[PBE+D2] GeCSi6 (R3, #146) (remark: doubtful: it includes the strain energy of another functional's geometry): mixing enthalpy with respect to R-3 GeSi3 and R-3 CSi3 = 87.07 meV per atom